Calculated properties

## Ag3Au3In (space group R3)
r²SCAN results
spin polarization P of the electric current (P < 0 for minority spin): 0.00 %
smallest principal plasma frequency: 7.21 eV
maximum plasma frequency over all directions: 7.78 eV
ρλ figure of merit: 10.4 10⁻¹⁶ Ω m²
minimum ρλ over the transport axes: 10.0 10⁻¹⁶ Ω m²
resistivity times electron mean free path along the axis where the product is largest: 11.4 10⁻¹⁶ Ω m²

## IrTe₂ (iridium ditelluride) (space group Pnma, orthorhombic)
r²SCAN results
spin polarization P of the electric current (P < 0 for minority spin): 0.00 %
smallest principal plasma frequency: 0.83 eV
maximum plasma frequency over all directions: 2.84 eV
ρλ figure of merit: 51.2 10⁻¹⁶ Ω m²
minimum ρλ over the transport axes: 27.3 10⁻¹⁶ Ω m²
resistivity times electron mean free path along the axis where the product is largest: 199.6 10⁻¹⁶ Ω m²